{"formula": "LaIr₄Ge₆", "sg": "I-42m", "case": "(001) face, 13.4 Å film", "xc": "r2SCAN+SOC", "mean density of states in a window of roughly ±0.2 eV centred on EF [states/eV per atom]": 0.469}
{"formula": "TiTaNb2C3", "sg": "R3m", "case": "(11-20) surface, 7.8 Å film", "xc": "HSE03", "mean density of states in a window of roughly ±0.2 eV centred on EF [states/eV per atom]": 0.438}
{"formula": "UCo₄B", "sg": "P6/mmm", "xc": "DFT-PBEsol", "remark": "doubtful", "mean density of states in a window of roughly ±0.4 eV centred on EF [states/eV per atom]": 1.220, "DOS spin polarization near EF [%]": -31.70, "largest on-site spin moment [Bohr magnetons]": 1.085}
{"formula": "Hf₂PtSi₂", "sg": "P4/mbm", "case": "(100) face, 9.5 Å film", "xc": "DFT-r2SCAN", "surface energy γ [J m-2]": 2.0}
{"formula": "SnSi₅Ge₆", "sg": "P2", "case": "neutral interstitial Si, 24-atom cell", "xc": "TASK", "calculated electronic gap between occupied and empty levels [eV]": 0.000}
{"formula": "CdB2GeO6", "sg": "R-3", "case": "Be substituting for B, 1 in 8", "xc": "DFT-PBEsol", "calculated largest spacing between adjacent energy levels near the Fermi level [eV]": 3.339, "calculated electronic gap between occupied and empty levels [eV]": 0.000}
{"formula": "BaPt₂Zn₂", "sg": "I4/mmm", "case": "(100) face, 10.8 Å film", "xc": "DFT-r2SCAN", "⟨dNN⟩ [Å]": 2.692, "distance between the top and bottom atomic planes of the slab [Å]": 8.618, "minimum nearest-neighbour distance [Å]": 2.506}
{"formula": "MgIrZn₂", "sg": "I4/mmm", "xc": "DFT-PBEsol", "E_f [eV atom⁻¹]": -0.3}
{"formula": "MnPt₇Si₂", "sg": "I4/mmm", "xc": "DFT (LDA)", "remark": "not the ground state; doubtful: it includes the strain energy of another functional's geometry", "E_f [eV atom⁻¹]": -0.5}
{"formula": "Pt₄AuSn", "sg": "P2₁/m", "case": "(001) face, 6.9 Å film", "xc": "r2SCAN+SOC", "mean density of states in a window of roughly ±0.2 eV centred on EF [states/eV per atom]": 0.757}
{"formula": "YPt₅As", "sg": "P4/mmm", "case": "neutral vacancy on the Pt sublattice (10-fold site), 28-atom cell", "xc": "r2SCAN+D3(BJ)+SOC", "mean density of states in a window of roughly ±0.4 eV centred on EF [states/eV per atom]": 0.286}
{"formula": "GaTe (gallium monotelluride)", "sg": "R-3m", "case": "2D sheet, 1 layer", "xc": "DFT (LDA)", "VBM depth below vacuum [eV]": 5.5, "expt.": "GaTe (C2/m): ionisation energy = 4.95 eV"}